- hydroxylated α-cristobalite SiO2(101) (single silanols, 4.9 OH/nm²), band of the Si-O stretch of O bonded to Mo and Si (mixed with the Mo-O stretch of O bonded to Mo and Si; one mode per cell) at the reacting site before the step O-MoOCl3* + H2S → O-MoOCl2(SH)* + HCl (earlier: MoOCl4 binds at O-H and loses Cl as HCl), cell area 1.6 nm²: r2SCAN+rVV10 mean length of the stretching bonds 1.656 Å, Cartesian force constant between the bond's two atoms (along the bond) 16.0 eV/Å², share of the named motion in the band 54 %
- ZrN (zirconium nitride) in Fm-3m, [110] compression with full transverse and shear relaxation: DFT-r2SCAN strain energy (at 12% compressive strain) 247.7 meV/atom, strain energy (at 14% compressive strain) 350.1 meV/atom, strain energy (at 16% compressive strain) 473.5 meV/atom, strain energy (at 18% compressive strain) 617.9 meV/atom, strain energy (at 20% compressive strain) 781.2 meV/atom
- baddeleyite-type hafnium oxide, complex formed by Sn on the Hf site and the Cu interstitial, net charge -1 e: DFT-r2SCAN Bader charge of O (one atom 4.5 Å from the defect's centre) -1.35 e
- Au/WC(0001) (W-terminated, clean), single adatom: transition-state theory on r2SCAN+rVV10 (remark: this method missed its lab check on barriers) rate per path of hopping in the easiest direction (25 °C) 8.1e+06 s⁻¹, rate per path of hopping in the easiest direction (100 °C) 9.3e+07 s⁻¹, rate per path of hopping in the easiest direction (250 °C) 1.5e+09 s⁻¹, rate per path of hopping in the easiest direction (400 °C) 7e+09 s⁻¹
- second transition state in the aqueous cleavage of the Hf-O bond of Hf(OH)3-OAl(OH)2(H2O) (a cluster model of doped or mixed HfO2) by H3PO4, 3 further explicit waters, etchant at 1 mol/L, a path on which the metal first binds the new group; at this point: Hf-O breaks: ωB97M-V/SMD//B3LYP-D4 Hf-O Wiberg bond order (bond to the leaving group) 0.09, intrinsic atomic orbital charge on the central Hf 1.75 e, intrinsic atomic orbital charge on the leaving O -0.91 e
- wet-etch step in which aqueous F⁻ breaks the Mo-O bond of the MoO3 cluster model MoO2(OH)-OMoO2OH, 4 added explicit waters, c(etchant) = 1 mol/L, via initial addition of the new group to the metal: ωB97M-V/SMD//B3LYP-D4 (remark: this method missed its lab check; the metal has fewer neighbors than in many solids, so may react far more easily than its film; the metal may hold too few waters; ωB97M-V's barriers on metals are below measured ones; forms with a further bridge, which can be much lower, were left out) gas-phase electronic part of the Gibbs energy barrier at 25 °C 67.9 kJ/mol, continuum solvation part of the Gibbs energy barrier at 25 °C -11.4 kJ/mol, zero-point part of the Gibbs energy barrier at 25 °C -14.4 kJ/mol, thermal enthalpy part of the Gibbs energy barrier at 25 °C -2.0 kJ/mol, entropic (-TΔS) part of the Gibbs energy barrier at 25 °C 1.3 kJ/mol
- TiCpCl3 adsorbed on Si-terminated C54-TiSi2(111) precovered with 8.8 Si per nm², surface cell area 1.82 nm²: rev-vdW-DF2 (remark: the search may have missed a lower arrangement of the layer) net Bader charge on the adsorbate -0.10 e, work function change on adsorption -0.10 eV, highest harmonic wavenumber of the adsorbate 3160 cm-1
- Ga vacancy near the interface between HfO2 and GaN(0001), 6.1 Å into GaN off interface 1, the Ga polar face (0001) of GaN abutting HfO2, 4 N bonds, Fermi level at the valence-band edge of GaN, Ga referenced to α-Ga: DFT-HSE06 (remark: one site in one model; a hybrid's energy for a metal is a doubtful reference; not checked against measurements) formation energy (charge 0) 7.85 eV, formation energy (charge -1) 9.24 eV
- W2C in P-31m, Zr migration by the vacancy mechanism, on W's site, paired with a vacancy of W: RPBE on r2SCAN geometries (remark: the same calculation in r2SCAN missed its lab check) activation energy of diffusion at a fixed vacancy concentration 2.99 eV
- TaAl3 in I4/mmm, D022 structure, in shear on (110) along [1-11], other stresses relaxed: RPBE true shear stress (at 1.4% shear strain) 1.27 GPa, true shear stress (at 3.5% shear strain) 3.15 GPa, true shear stress (at 7% shear strain) 6.13 GPa, true shear stress (at 10.5% shear strain) 8.72 GPa, true shear stress (at 14% shear strain) 10.6 GPa, true shear stress (at 17.5% shear strain) 12.0 GPa
- hydroxylated ZnO(10-10) surface of wurtzite with 3.0 terminal OH, 3.0 bridging OH and 3.0 H2O molecules per nm², N atom (in C6H18N3Sn; bonded to 2 C and Sn; one of 2 alike) of the adsorbed product of the step O-H* + Sn(NMe2)4 → O-Sn(NMe2)3* + HNMe2, adsorbed at a surface density of 0.75 × 10¹⁴ per cm²: PBEsol ΔSCF on r2SCAN+rVV10 geometries (remark: its lab check passed, but had no case like this; the product may have lower forms) core-level N 1s binding energy (from the vacuum level of the adsorbate-free surface, calibrated to one measured line) 402.38 eV
- zinc-blende AlP in F-43m, Cu on Al's site: r2SCAN with HSE06 band edges (remark: a further charge may be stable; this method missed its lab check) highest stable charge 0.00 e, lowest stable charge -2 e
- m-zirconia, complex formed by F on the O site and Nb on the Zr site, energetically preferred configuration in each charge state: DD-r2SCAN (remark: not checked against measurements) relaxation volume (charge +1, Fermi level at the valence band top) -2.3 Å³, relaxation volume (charge +1, Fermi level at the conduction band bottom) -2.0 Å³
- amorphous In-Ga-Zn oxide (In:Ga:Zn = 10:1:1), In atom (bonded to 4 O and 1 H; to 5 O without the defect; 1.94 Å from the defect) at an O vacancy holding one H (charge -1; as H on metal; the missing O was bonded to 4 In; nearest metals In at 2.0 Å, In at 2.4 Å, Zn at 2.6 Å, In at 2.8 Å and In at 2.8 Å): DFT-r2SCAN (remark: not checked against measurements; a learned potential made the glass; it may ionize in a larger cell; metals trap two of the electrons, and in HSE06 such forms are almost never as stable as charge +1; includes a lasting rearrangement of the glass; without the cell's charged background, about 0.2 eV higher per unit of positive charge; with the core hole its sign may differ) initial-state In 1s binding-energy shift (relative to its element's mean in the defect-free film) 0.45 eV, initial-state In 1s binding-energy shift (relative to the same atom without the defect) 0.45 eV
- the reaction CH3CH2OH* → CH3CHOH* + H* on Mo(110) precovered with 3.6 PF3 per nm², 1.12 nm² cell: rev-vdW-DF2 C-H distance in the transition state (breaking bond) 1.55 Å, magnitude of the transition state's imaginary frequency (rigid slab) 986 cm-1, net Bader charge on the adsorbate in the transition state -0.28 e, zero-point correction to the forward barrier -0.20 eV
- rutile TiO2(110), clean surface, reaction ZnEt2 → ZnEt* + Et* (dissociative adsorption), 1.15 nm² surface cell: RPBE//r2SCAN+rVV10 (remark: r2SCAN+rVV10 missed its lab check on barriers; sensitive to the slab's thickness) activation barrier (from the adsorbed state) 0.23 eV, transition-state energy (relative to the separated reactants) 0.77 eV, reverse barrier 0.41 eV, overall barrier (largest rise from any state to a later one) 0.77 eV
- single Ti atom adsorbed at an A-type, square-microfaceted step of Rh(111): transition-state theory on r2SCAN+rVV10 with PBEsol's prefactor (remark: this method missed its lab check on barriers; the slab's magnetism may be an artefact; the prefactor is assumed, and may be tenfold off) rate per path of descending the step by exchange (25 °C) 4.1e+06 s⁻¹, rate per path of descending the step by exchange (100 °C) 6.2e+07 s⁻¹, rate per path of descending the step by exchange (250 °C) 1.4e+09 s⁻¹, rate per path of descending the step by exchange (400 °C) 7.7e+09 s⁻¹
- RhAl (rhodium aluminide) in Pm-3m, vacancy-mediated Ga diffusion, replacing rhodium, with a rhodium-site vacancy as its partner: DFT-r2SCAN (remark: not checked against measurements; an upper bound; activation energies built on it missed their lab check) migration barrier (in all three dimensions) 3.51 eV, top of the highest hop in which the guest moves (above the lowest guest-vacancy pair) 1.06 eV
- monolayer AgGaP2S6 in the CuInP2S6 structure, relaxed from a polar start: DFT (LDA) (remark: not checked against measurements; it has no polar well) valence band maximum relative to the vacuum above -5.849 eV, conduction band minimum relative to the vacuum above -4.474 eV
- the reaction CpH* → (Cp)* + H* on Si-terminated HfSi(210) (axes b < c < a): rev-vdW-DF2 (remark: this method missed its lab check; the saddle is mainly another motion than the bond's breaking) activation barrier from the adsorbed reactant 0.39 eV, energy of the transition state relative to the gas-phase reactant -0.77 eV
- a-Ga-Zn-O (cation ratio Ga:Zn = 5:1), Ga atom (bonded to 4 O at 1.83 to 1.84 Å), sample 6, generated by quenching, no defect introduced: r2SCAN with semicore states (remark: such values missed their lab check; a learned potential made the glass) quadrupole coupling C_Q of ⁷¹Ga 12.5 MHz
- amorphous InGaZnO4 of low density (4.75 g/cm³), O atom (neighbours Zn at 1.96 Å (which has 4 O), In at 2.17 Å (5 O), In at 2.18 Å (6 O), In at 2.27 Å (5 O)), defect-free, quenched sample 8, 1 eV broadening, energy scale calibrated to ZnO's measured peak: r2SCAN with a full core hole (remark: such values missed their lab check; a learned potential made the glass) onset of the O K-edge absorption (where the cross-section reaches 0.25 Mb) 531.62 eV, centroid of the O K-edge absorption (over 528 to 548 eV) 538.31 eV, peak energy of the O K-edge absorption (1st of 3 peaks) 533.2 eV, peak energy of the O K-edge absorption (2nd of 3 peaks) 535.6 eV, peak energy of the O K-edge absorption (3rd of 3 peaks) 537.4 eV
- the reaction Ru(EtCp)(dmpd)(g) + 25 H2O(g) → Ru(s) + 11 CO2(g) + 3 CO(g) + 35 H2(g), dmpd: 2,4-dimethylpentadienyl: optB88-vdW//rev-vdW-DF2 (remark: this method missed its lab check, putting depositions too far uphill) electronic reaction energy 14.40 eV, reaction free energy with each gas at 1 bar (200 °C) -4.37 eV, reaction free energy with each gas at 1 bar (300 °C) -6.95 eV, reaction free energy with each gas at 1 bar (400 °C) -9.63 eV
- tetragonal SrTiO3(001) exposing a bare SrO surface plane, etch step CF3I(g) → CF3 (on 1 O and 2 Sr) + I (on 2 Sr), with the surface's Ti-O, Sr-O and Sr-O parted (CF3I breaking its C-I bond), 1.21 nm² surface cell: HSE06-D3(BJ)//r2SCAN+rVV10 (remark: not checked against measurements) activation barrier (from the adsorbed state) 2.01 eV, transition-state energy (relative to the separated reactants) 0.93 eV, reverse barrier 4.88 eV